Computed values

crystal  space group  case  theory  remark  result
amorphous In-Ga oxide (In:Ga = 1:5)  -  Ga atom (bonded to 4 O at 1.83 to 1.86 Å) (the highest in coupling of 3 such), defect-free, quenched sample 3  r²SCAN  such values missed their lab check; a learned potential made the glass  quadrupole interaction constant C_Q of the ⁷¹Ga nucleus 13.9 MHz; ηQ 0.38
Ga-Zn-O in the amorphous phase (Ga:Zn at. ratio 5:1)  -  H atom (of a hydroxyl; nearest O at 0.967 and 2.42 Å; its O has Ga at 2.01 Å (which has 5 O), Ga at 2.11 Å (5 O), Zn at 2.19 Å (4 O)) at interstitial H (charge -1; as a hydroxyl; nearest metals Ga at 2.5 Å, Zn at 2.6 Å, Ga at 2.7 Å, Zn at 2.8 Å and Ga at 3.0 Å)  HSE06 on r2SCAN geometries  such values missed their lab check, which had only other elements; a learned potential made the glass; metals trap two of the electrons  ²H C_Q 0.298 MHz; ηQ 0.02
interstitial C near the interface of amorphous HfO2 on amorphous InGaZn4O7  -  4.3 Å into the amorphous HfO2 from interface 1, bonded to 3 O at charge +4, bonded to 1 Hf + 2 O at charge +2  HISS  one site in one model; shallow levels aren't counted; includes a wider rearrangement of the stack  lowest-formation-energy charge state across the whole amorphous InGaZn4O7 band gap 4 e
Si–Ge bond cleavage in Si(OH)3-GeH3 (SiGe cluster model) by HF2⁻ and NH4⁺ in aqueous solution  -  associative reaction path, 1 M etchant as a preformed complex, 3 added explicit waters  r2SCAN-D4/SMD//B3LYP-D4  this method missed its lab check  Gibbs energy change ΔG for forming the prereaction complex from the separated reactants at 25 °C 3.7 kJ/mol; ΔG‡(TS1) vs. separated reactants (Si–F formation, 25 °C) 40.0 kJ/mol; ΔG for forming the first intermediate, an adduct, from the separate reactants at 25 °C 27.1 kJ/mol; Gibbs free energy of TS2 (Si–Ge bond cleavage) relative to the separated reactants at 25 °C 35.1 kJ/mol; ΔG(separated reactants → Int2) at 25 °C, with the bond cleaved and a new substituent on the central atom 6.8 kJ/mol; ΔG(TS3, 2 H transfers) vs. separated reactants at 25 °C 9.7 kJ/mol
baddeleyite (ZrO2)  -  complex formed by an O vacancy defect and a substitutional Mg impurity at the Zr site, charge -1, spin 1/2, on the O site with 3 Zr at a mean 2.09 Å, about C1 symmetry, nucleus: Zr with 7 O at 2.06 to 2.27 Å, 3.4 Å from the atom with the most spin  DD-PBE0 on HSE06 geometries  hardly checked against measurements for such a metal; the orbital term is left out, and may be large; the isotropic part lacks core polarization  ⁹¹Zr anisotropic hyperfine coupling constant b (A∥ = a + 2b) 0.50 MHz
rutile SnO2  -  substitutional Cr impurity at the Sn site, charge +2, spin 1, about C2v symmetry, nucleus: Sn with 6 O at 2.02 to 2.21 Å, 4.08 Å from the atom with the most spin, mean of 2 alike  PBEsol on HSE06 geometries  -  ∫(ρ↑ − ρ↓) dV over the atom's Voronoi cell -0.006 electrons
aqueous NbO(OH)2-ONbO(OH)2 + HCl reaction (Nb–O cleavage, Nb2O5 cluster model)  -  3 extra explicit H2O, [preassociated etchant] = 1 M, via initial coordination of the entering group to the metal  PBE0-D3(BJ)/SMD//B3LYP-D4  this method missed its lab check; the metal has fewer neighbors than in many solids, so may react far more easily than its film; the metal may hold too few waters; ωB97M-V's barriers on metals are below measured ones; forms with a further bridge, which can be much lower, were left out  ΔG‡(25 °C, largest rise from reactants or any earlier minimum) 32.3 kJ/mol; base-10 logarithm of the per-bond Eyring rate in s⁻¹ at 25 °C and a pre-associated etchant concentration of 1 mol L⁻¹ 7.1
hydroxylated wurtzite ZnO(0001), with 5.6 bridging OH per nm²  -  Si atom (bonded to 3 H, and to O of the surface) of intact adsorbed SiH4, coverage 0.92 per nm²  r2SCAN ΔSCF on r2SCAN+rVV10 geometries  not checked against measurements; the slab has an unscreened polarization field; at best metastable, as a reacted form is lower; a bond of the surface opens  Si 2p3/2 BE shift from Si with 4 bonded H neighbors in SiH4 vapor -2.85 eV; initial-state part of BE(Si 2p3/2) − BE(2p3/2 of Si bonded to 4 H in SiH4 gas) -0.84 eV; final-state relaxation contribution to the Si 2p3/2 chemical shift from silicon bonded to 4 hydrogen atoms in the free SiH4 molecule -2.01 eV
interstitial Pt inside the layer in free-standing monolayer 2H-MoTe2  -  -  dielectric-dependent range-separated hybrid r2SCAN  such values missed their lab check  trap level Et − Ev (-/0) 1.37 eV; trap depth Ec − Et (-/0) 0.53 eV; ε(0/-1) vs. vacuum -4.03 eV
nickel at the coincidence interface of rhodium (111) with silicon-terminated 3C-SiC(111)  -  0.75 nm² of interface per solute atom, surface cell ratio 4:3, relative rotation 30°, residual SiC strain 0.7% / 0.7%  RPBE  the same calculation in r2SCAN missed its lab check; an idealized interface, with no sites tried inside the SiC; the conductor would break within itself first; includes a transfer of charge that parted faces wouldn't have  Rice-Wang change in cleavage work per impurity atom (negative when embrittling), impurity left on the SiC side of the cleaved interface -0.06 eV
bare W(110)  -  C atom (in C6H5S; bonded to H and 2 C, and to W of the surface; C-C 1.44 Å, C-surface W 2.53 Å; one of 2 alike) of reacted PhSH (split into C6H5S (on W) and H (on W)), coverage 0.88 per nm²  RPBE ΔSCF on r2SCAN+rVV10 geometries  not checked against measurements; other products may be lower  core-level C 1s binding-energy shift (relative to C bonded to H and 2 C in gaseous PhSH, which has several such atoms, after adding the adsorbate-free surface's work function) -0.72 eV
the reaction MoCp(CO)2(NO)* → Mo(cyclo[CCHCHCHCH])(CO)2(NO)* + H* on Mo(110) precovered with 4.6 NH per nm²  -  1.75 nm² cell  rev-vdW-DF2  this method missed its lab check on clean surfaces' barriers; an adsorbed state may be short-lived; the barrier may be far too high, as the path may not begin at the reactant's lowest pose  activation energy from the adsorbed reactant 1.19 eV
clean RuAl(110)  -  ordered monolayer of the phosphonic acid C6H6F9O3P (R-PO(OH)2 → RPO3H* + ½ H2, R = 1H,1H,2H,2H-perfluorohexyl), areal density 3.19 nm⁻², 2-molecule supercell  r2SCAN+rVV10 on rev-vdW-DF2 geometries  not checked against measurements; r2SCAN+rVV10's magnetism here may be an artefact  average reaction energy per adsorbate (uncoated surface and gas as reference, negative = favourable) -2.53 eV; work function of the surface without the monolayer 4.82 eV
gaseous Rh(allyl)  -  name: (allyl)rhodium  binary-encounter-Bethe (BEB) theory on G0W0 levels//ωB97X-D3(BJ)  not checked against measurements  total electron-impact ionization cross section Q_ion(50 eV) 17.0 Å²; total electron-impact ionization cross section Q_ion(70 eV) 17.5 Å²; total electron-impact ionization cross section Q_ion(100 eV) 16.9 Å²; total electron-impact ionization cross section Q_ion(200 eV) 13.3 Å²; total electron-impact ionization cross section Q_ion(500 eV) 7.84 Å²; total electron-impact ionization cross section Q_ion(1000 eV) 4.75 Å²
Se-for-anion substituted Pca21 ZrO2, 1.56% of the anion sites  -  stress-free conditions, Zr32O63Se computational cell, 32 formula units reversing polarization by the lowest-barrier unconstrained path located  LDA  not checked against measurements  transition-state energy for polarization switching, relative to the initial polar state 37.4 meV per formula unit
Si0.5Ge0.5(100)-(2×1), with one F on each dimer atom  -  etch step (*Ge)(*Si)SiF2 + F2(g) → (*Ge)SiF3 + *SiF (F2 breaking the Si-Si back bond; once the site has reacted with 1 F2), at the Si that starts bonded to F at 1.59, F at 1.59, Si at 2.34 and Ge at 2.38 Å, whose 2.34 Å bond breaks, 1.22 nm² cell  HSE06-D3(BJ)//r2SCAN+rVV10  not checked against measurements; one random arrangement of the alloy  reactant adsorption energy (negative if bound) -0.01 eV; relative energy of the product (separated reactants = 0) -7.31 eV; ΔEr for the best of the sites examined (separated reactants to product) -7.55 eV
(101) surface of α-cristobalite SiO2 with a single-silanol density of 4.9 nm⁻²  -  etch step (*O)SiF3 + HF(g) + NH3(g) → *OH + NH3(g) + SiF4(g) (HF breaking the last Si-O back bond, with NH3 as the proton's relay), 1.63 nm² slab model  r2SCAN+rVV10  the saddle covers only a later part of the step  zero-point correction to the barrier measured from the separated reactants 0.17 eV
the gas-phase reaction CH2CHNCCH2 → CH2CN + CH2CH  -  -  ωB97M-V//PBE0-D3(BJ)  not checked against measurements  reaction enthalpy at 298 K 286.6 kJ/mol
PtAl2  No. 225  substitutional Ga impurity at the Pt site, rich limits from the elemental reference phases or the onset of spontaneous vacancy formation, neglecting secondary compound phases  optB86b-vdW on r2SCAN geometries  not checked against measurements  solution energy of Ga under Pt-rich conditions, relative to bulk Ga 2.18 eV; solution energy of Ga under Al-rich conditions, relative to bulk Ga -0.47 eV
In-Ga-Zn oxide (amorphous, 2:3:1 metal atomic ratio)  -  Ga atom (bonded to 4 O; 3.90 Å from the defect) at interstitial H (charge -1; as H on metal; nearest metals Ga at 1.7 Å, Zn at 1.8 Å, Ga at 2.7 Å, Ga at 3.1 Å and In at 3.2 Å)  r²SCAN  not checked against measurements; a learned potential made the glass; usually not the lowest form at this charge; without the cell's charged background, about 0.2 eV higher per unit of positive charge; with the core hole its sign may differ  Ga 1s XPS binding energy shift (initial-state approximation) referenced to the mean of all Ga sites in the defect-free film 0.17 eV; initial-state Ga 1s core-level binding energy shift relative to the same atom in the defect-free structure -0.06 eV
silver at the coincidence-lattice interface between Mo(110) and bcc Ta(110)  -  solute coverage 1 atom per 0.63 nm², 9:8 coincidence cell, 19.5° rotation, Ta strained 1.1% and 1.1%  GGA-PBEsol  the same calculation in r2SCAN missed its lab check; an idealized interface, with no sites tried inside the Ta; an atom of the conductor has entered the other material  Rice-Wang ΔW_sep per solute, solute retained on the cleaved Mo surface (< 0 embrittling) -2.34 eV
tetragonal (P42/nmc) Hf0.75Zr0.25O2 with Mg on 3.12% of the cation sites and compensating vacancies on 1.56% of the O sites  -  stress-free, one quasi-random Hf23Zr8MgO63 cell  r²SCAN  the same calculation in r2SCAN+rVV10 missed its lab check; functionals disagree widely  mean static k value at fixed strain 94.1; lowest eigenvalue of the clamped static dielectric tensor 18.8; intermediate principal value of the clamped static dielectric tensor 112.5; largest principal low-frequency dielectric constant, clamped (fixed strain) 151.1
SrTiO3 in the cubic Pm-3m structure with 1.23% of the O atoms replaced by Cl (6.2×10²⁰ cm⁻³)  -  periodically repeated neutral dopants, lattice constants fixed at the undoped r2SCAN values, no SOC  TASK on r2SCAN geometries  the same calculation in HSE06 missed its lab check; forms that distort the whole host were lower  optical effective mass for the same electron doping modeled by a rigid Fermi-level shift in the undoped host 0.748 m_e; unscreened plasmon energy of the undoped host at matched electron density in the rigid-band approximation (RBA) 1.07 eV
bare NiSi(010), in the setting Pnma, whose b is the shortest axis  -  surface Ni atom (bonded to 5 Si, and to B of the adsorbate; 0.1 Å below the adsorbate-free surface's top heavy atom) beside intact adsorbed BH3, coverage 0.89 per nm²  r2SCAN ΔSCF on r2SCAN+rVV10 geometries  its lab check passed, but had no case like this; the thin slab distorts; the surface is metastable, as it has a lower form; its calibration, in a metal, may not carry over  binding energy of the Ni 2p3/2 photoemission line (zero at the Fermi level, calibrated using one measured line) 853.12 eV